First-principles data

When Er4Co4B3C (Fmmm) is calculated with PBEsol, the calculated band gap E_g is 0.00 eV.
When the (11-20) surface plane of La2LuScO6 (P3m1) (7.4 Å slab) is calculated with HSE06, the calculated band gap E_g is 4.05 eV.
We ran LDA on BeCd3Te4 (P-43m) and found that its calculated band gap E_g is 1.27 eV.
When CuRhAl3 (P3m1) is calculated with LDA, the calculated band gap E_g is 0.00 eV.
When MnFeS2 (P-4m2) is calculated with HSE06+D3(BJ), the calculated band gap E_g is 0.00 eV.
We ran r²SCAN on Au5Ga2Sn2 (P-1) and found that its calculated band gap E_g is 0.00 eV.
When the (11-20) surface plane of Zr4InSiC2 (P-6m2) (5.0 Å slab) is calculated with HSE06, the calculated band gap E_g is 0.00 eV.
When the (001) surface of SrIrIn2Ga2 (Pmma) (7.3 Å film) is calculated with HSE06, the calculated band gap E_g is 0.00 eV.
We ran HSE06 on the (100) surface plane of MgAg2SiS4 (I-42m) (13.7 Å slab) and found that its calculated band gap E_g is 2.20 eV.
When a (100) thin film of FeCo4Ge (~15 Å thick, indexed on the ordered crystal's axes, outermost Co replaced by Ni) is calculated with HISS, the calculated band gap E_g is 0.00 eV.
We ran HSE06 on Ca3IrIn3Ge2 (P-62m) and found that its calculated band gap E_g is 0.00 eV.
When Cu6ZnO8 (Fm-3m) is calculated with GAM, the calculated band gap E_g is 0.00 eV.